Formula, Symmetry, Case, Theory, Surface energy [J/m²]
Cu2 La1 Sn2, P4/nmm, (1 1 1)-oriented surface, r2SCAN, 1.00
CoRu2B2, P4/mbm, (111) surface, r2SCAN, 2.51
B10 Rh14 Sr5, Fmmm, (0 1 1)-oriented surface, r2SCAN, 1.78
Ga2 Ge1 Mn2, C2/m, (1 0 1)-oriented surface, r2SCAN, 1.01